| compound | system | theory | remark | result |
|---|---|---|---|---|
| Ru(0001)-(2×2) with 0.25 ML of O in hcp sites | N atom (bonded to 2 C and Hf; N-C 1.40 to 1.46 Å, N-Hf 2.11 Å; one of 3 alike) of intact adsorbed Hf(NEt2)4, surface concentration Γ = 0.57 nm⁻² | r2SCAN+rVV10 | - | z − z(top heavy atom of the adsorbate-free surface) 2.3 Å |
| hexagonal SiC (4H, P6₃mc) containing 3.8×10²⁰ Bi atoms/cm³ in place of 0.781% of the C atoms | neutral dopant in a periodic supercell, hexagonal site with 4 Si neighbors, undoped r2SCAN lattice parameters, 3m site symmetry, without SOC | TASK on r2SCAN geometries | not checked against measurements | computed forbidden energy gap of the dopant-free host 2.955 eV |
| Al₂O₃/Al₀.₂₅Ga₀.₇₅N(0001) interface | O atom (bonded to 3 Al at 1.79 to 1.83 Å; 3.2 Å from the defect's centre; 2.9 Å into the amorphous Al2O3 from the interface at the Ga face (0001) of Al0.25Ga0.75N) at a Ga dangling bond (backed by three N) with added F (charge 0; 0.2 Å into the Al0.25Ga0.75N from the interface at the Ga face (0001) of Al0.25Ga0.75N) in a stack | r2SCAN ΔSCF on HSE06 geometries | atoms' shifts narrowly missed their lab check; one small model of the interface; the glass has partly ordered | defect-induced shift in the O 1s binding energy of the same atom -0.28 eV |
| the aqueous cleavage of the Si-N bond of Si(NHSiH3)2F-NHSiH3 (a cluster model of silicon nitride) by HCl | 3 further explicit waters, etchant at 1 mol/L, its parts already together, associative path | LC-ωPBE-D3(BJ)/SMD//B3LYP-D4 | this method missed its lab check; the change with temperature is unreliable; ωB97M-V's Si-N barriers are far below those from measured etch rates | per-bond log10 TST rate (rate in s⁻¹) for 1 M preassociated etchant at T = 80 °C 3.7 |
| OH-terminated a-InGaZnO₄, reconstructed, then dosed with HCl at 6.9 nm⁻² | recoil ejection of ZnCl2 from the surface, COM kick to ZnCl₂ along the outward normal, E_recoil = 2.843 eV, 2 Zn-Cl bonds to slab, group's Zn at depth 2.13 Å from topmost atom, A_cell = 1.16 nm², T = 0 K, one run | r2SCAN molecular dynamics | may be off, as the trajectory didn't conserve energy well; a learned potential made the glass | ZnCl₂ height at 343.3 fs relative to its initial position 3.51 Å |
| Hf₀.₇₅Zr₀.₂₅O₂:Ti (Pca2₁, Ti on 3.12% of cation sites) | σ = 0, Hf₂₃Zr₈TiO₆₄ SQS (one configuration), monodomain, direction 1 = longest axis, direction 3 = +P defined from the fluorite structure | HSE06 | not checked against measurements | elastic stiffness coefficient c11 (Voigt notation) 334 GPa; elastic stiffness coefficient c22 (Voigt notation) 407 GPa; elastic stiffness coefficient c33 (Voigt notation) 400 GPa; elastic stiffness coefficient c23 (Voigt notation) 123 GPa; elastic stiffness coefficient c13 (Voigt notation) 85 GPa; elastic stiffness coefficient c12 (Voigt notation) 122 GPa |
| the reaction Ir(hfac)(CO)2* → Ir(hfac)(CO)* + CO* on Ir(111) precovered with 4.3 C2H5 per nm² | 1.61 nm² cell, hfac: hexafluoroacetylacetonate | r2SCAN+rVV10//rev-vdW-DF2 | the same calculation in rev-vdW-DF2 missed its lab check on clean surfaces' barriers | transition-state energy relative to the adsorbed reactant 0.29 eV; transition-state energy relative to that on the clean surface, both referenced to the gas phase 1.17 eV |
| hawleyite (CdS) | Auᵢ | r2SCAN with HSE06 band edges + a hydrogenic model with r2SCAN's band mass | a lower state may be missing; spin-orbit coupling matters here, and is left out; less sure for a partly filled d or f shell | ε(1+/0) − E_v 2.08 eV; E_c − ε(1+/0) 0.03 eV |